{"compound": "4H-SiC", "system": "Ga_Si, 4H polytype, charge 0, spin 1/2, on the hexagonal site of Si, about C1 symmetry, nucleus: C with 3 Si at 1.85 to 1.87 Å and 1 Ga at 2.06 Å, with the most spin", "method": "HSE06", "¹³C Fermi contact term a [MHz]": 18.0, "dipolar ¹³C hyperfine coupling constant T (A∥ = a_iso + 2T) [MHz]": 21.5, "integrated spin magnetization in the atom's Voronoi volume [electrons]": 0.214, "site-projected net spin of s character (PAW sphere) [electrons]": 0.006, "p-orbital spin population in the atom's PAW sphere [electrons]": 0.121}